Computed values

monoclinic As2SSe2 [C2/m, #12] by G0W0 with spin-orbit coupling → computed band gap 1.17 eV; vs experiment: As2SSe2 (amorphous): optical gap = 1.62 eV (298 K, glass; edge at 15% transmission, 0.178 cm thick (absorption about 8 cm-1), optical transmission)